Simulation summary

DD-PBE0 on HSE06 geometries predicts that a P dopant on a Si site neighboring a B dopant on a C site in 3C-silicon carbide (3C polytype, charge +1, spin 1/2, about Cs symmetry, nucleus: Si with 3 C at 1.89 Å and 1 B at 1.95 Å, 1.95 Å from the atom with the most spin) (remark: probably depends on the cell's size; the isotropic part lacks core polarization) has an isotropic ²⁹Si hyperfine coupling a of 17.4 MHz and an axial ²⁹Si hyperfine coupling b (A∥ = a + 2b) of 0.51 MHz.
PBEsol on HSE06 geometries gives a Ca interstitial defect in silicon (charge 0, spin 1, about C3v symmetry, nucleus: Si with 4 Si at 2.34 to 2.36 Å, 4.56 Å from the atom with the most spin, mean of 6 alike) (remark: probably depends on the cell's size; rough, as it's sensitive to the k-mesh; the isotropic part lacks core polarization) an isotropic ²⁹Si hyperfine coupling a of -16.8 MHz and an axial ²⁹Si hyperfine coupling b (A∥ = a + 2b) of 0.03 MHz.